DFT results

near-interface Sn_Ga in an a-HfO2/a-InGa3Zn2O8 stack (0.4 Å from interface 2 in a-InGa3Zn2O8, coordinated by 4 O) was studied in DFT-HSE06 (remark: one site in one model; one charge is only metastable; the glass itself may hold the carrier; not converged with the cell's size; this method missed its lab check), where its transition level above valence band of amorphous HfO2 (0/-1) equals 2.82 eV and its transition level below conduction band of amorphous HfO2 (0/-1) equals 2.73 eV.
a regular O atom (as a self-trapping site) near the interface of amorphous HfO2 on amorphous SiO2 (4.6 Å into the amorphous HfO2 from interface 2, at a site bonded to 2 Hf) was studied in DFT-HSE06 (remark: one site in one model; a metastable level; the defect moves or rebonds away from this site; not converged with the cell's size; this method missed its lab check), where its transition level above valence band of amorphous HfO2 (+2/+1) equals 1.33 eV, its transition level below conduction band of amorphous HfO2 (+2/+1) equals 4.22 eV, its transition level above valence band of amorphous SiO2 (+2/+1) equals 1.87 eV and its transition level below conduction band of amorphous SiO2 (+2/+1) equals 5.60 eV.
Within TASK, O vacancy decorated with 2 H atoms near the amorphous HfO2/amorphous Al2O3 interface (0.1 Å deep in a-Al2O3, measured from interface 1) (remark: one site in one model; a metastable level in HSE06; a nearby site is lower; a lower state of another sort isn't counted; the same calculation in HSE06 missed its lab check) is found to have a transition level above valence band of amorphous HfO2 (+2/+1) of 4.29 eV.
S at the O site near the interface of a-HfO2 on ML MoS2 (6.0 Å from interface 1 in a-HfO2, coordinated by 3 Hf) was studied in HSE06+D3(BJ) (remark: one site in one model; a metastable level; this method missed its lab check), where its transition level above valence band of amorphous HfO2 (+1/0) equals 1.29 eV and its transition level below conduction band of amorphous HfO2 (+1/0) equals 4.26 eV.